First-principles data

[transition-state theory on RPBE with r²SCAN+rVV10's prefactor] Ag/Al(111) (single adatom, 1.5% biaxial tensile strain) (remark: not checked against measurements; only a scale, as the barrier is under 3 kT): rate per path of hopping in the easiest direction (25 °C) = 8.4e+10 s⁻¹, rate per path of hopping in the easiest direction (100 °C) = 1.5e+11 s⁻¹, rate per path of hopping in the easiest direction (250 °C) = 2.8e+11 s⁻¹, rate per path of hopping in the easiest direction (400 °C) = 4.1e+11 s⁻¹
[DFT-HSE06] InGaZnO4 (P2/m), Zn on Ga's site next to a vacancy of O, Ga and Zn ordered in rows, charge 0, spin 1/2, on the O site with 2 Ga and 2 Zn at a mean 1.99 Å, about Cs symmetry, nucleus: In with 6 O at 2.15 to 2.21 Å, 3.57 Å from the atom with the most spin, mean of 2 alike (remark: this charge is never the stable one; the isotropic part lacks core polarization): isotropic ¹¹⁵In hyperfine coupling a = 59.9 MHz, axial ¹¹⁵In hyperfine coupling b (A∥ = a + 2b) = 1.01 MHz
[LC-ωPBE-D3(BJ)/SMD//B3LYP-D4 with no outer waters] aqueous conversion of [Te(C6H4O2)(OH)2] (seesaw, singlet, ligand bound by 2 phenolic O) to [Te(C6H4O2)(OH)2(H2O)] (square pyramidal, singlet, ligand bound by 2 phenolic O), balanced by liquid water; ligand, in any protonation state: catecholate (remark: not checked against measurements): standard Gibbs energy change at 25 °C = 10.8 kJ/mol
[ωB97M-V/SMD//B3LYP-D4 with no outer waters] aqueous [Hf(C2H4NO2)2(OH)4]²⁻ ion, pentagonal bipyramidal, singlet, ligand bound by 2 amine N and 1 carboxyl O; ligand, in any protonation state: glycinate: Wiberg bond order from Hf to the ligand's carboxyl O = 0.34, Wiberg bond order from Hf to the ligand's amine N = 0.31, lowest Wiberg bond order from Hf to hydroxide = 0.68, highest Wiberg bond order from Hf to hydroxide = 0.71
[r²SCAN+rVV10//rev-vdW-DF2] the reaction SiH3N(CH3)2* → N(CH3)2* + SiH3* on Si-terminated tetragonal MoSi2(112) precovered with 14.5 F per nm², 1.24 nm² cell (remark: the same calculation in rev-vdW-DF2 missed its lab check on clean surfaces' barriers; the layer has a lower arrangement that the search missed; the barrier may be too high, as the path starts above the reactants' lowest state; the surface itself rearranges; the layer rearranges into a higher form than its reference, and a lower one may exist; may include a further rebuilding of the surface): energy of the transition state relative to the gas-phase reactant = 2.04 eV, energy of the transition state less that on the clean surface, both relative to the gas = 2.92 eV
[DFT-PBEsol] a 4-atom Nb cluster on TiN(111), with a full layer of O in the places of the next N, lowest form found, unreacted with the surface (remark: the same calculation in r2SCAN+rVV10 missed its lab check; rests on an intact structure that is metastable against reacting with the surface; an idealized termination): binding energy per atom against isolated adatoms (positive if bound) = -0.19 eV, energy to detach one atom as an isolated adatom = -0.14 eV, energy per atom relative to the bulk metal = 1.79 eV
[r²SCAN on HSE06 geometries] 2H-AlN, nearest-neighbor C_{N}–Mg_{Al} pair, charge -1, spin 1/2, about C3v symmetry, nucleus: C with 3 Al at 1.91 Å and 1 Mg at 2.16 Å, part of the defect and with the most spin (remark: in a test radical the isotropic part was over 25% off the all-electron value): isotropic ¹³C hyperfine coupling a = 75.4 MHz, axial ¹³C hyperfine coupling b (A∥ = a + 2b) = 60.1 MHz
[LAK on r²SCAN geometries] amorphous indium-zinc oxide (1:3 In:Zn), Zn atom (bonded to 4 O at 1.89 to 2.08 Å) (the lower in coupling of 2 such), defect-free, quenched sample 6 (remark: such values missed their lab check; a learned potential made the glass): quadrupole coupling C_Q of ⁶⁷Zn = -24.4 MHz